Zn₄SiGe₃O₁₂ (Cm) | HSE06 (remark: doubtful: it includes the strain energy of another functional's geometry) | ZnSiO₃–ZnGeO₃ mixing energy (Ibam endmembers as reference): 5.674 meV per atom